Calculated properties

r2SCAN+rVV10 run on cubic YSe(100) with a tetragonal TaAs(103) overlayer, fit 2 finished: interfacial work of separation = 1.55 J/m², shortest film–substrate distance = 2.69 angstrom, ΔΦ (TaAs relative to YSe) = 2.10 eV